Simulation summary

crystal & space group & method & result \\
\hline
CsRbFe$_{2}$Br$_{8}$ & P$\bar{1}$ & r2SCAN+U+rVV10 & mean Bader charge (Cs) 0.87 e; mean Bader charge (Rb) 0.88 e; mean Bader charge (Fe) 1.43 e; mean Bader charge (Br) -0.58 e \\
Ca$_{2}$Ti$_{7}$O$_{16}$ & R$\bar{3}$ & DFT (r2SCAN) & mean Bader charge (Ca) 1.60 e; mean Bader charge (Ti) 2.35 e; mean Bader charge (O) -1.23 e \\
LaFe$_{2}$Br$_{8}$ & Cm & r2SCAN+U+rVV10 & mean Bader charge (La) 2.01 e; mean Bader charge (Fe) 1.29 e; mean Bader charge (Br) -0.58 e \\
Nb$_{12}$IrGa$_{3}$ & Pmmm & DFT (r2SCAN) & mean Bader charge (Nb) 0.41 e; mean Bader charge (Ir) -2.15 e; mean Bader charge (Ga) -0.92 e \\